DFT results

LiAlCl4 (lithium aluminum chloride) (space group No. 31) was studied in r²SCAN+rVV10, where its formation energy equals -1.95 eV atom⁻¹.
Within rev-vdW-DF2, In2ZrCl6 (indium zirconium chloride) (space group No. 225) is found to have a formation energy of -1.59 eV atom⁻¹.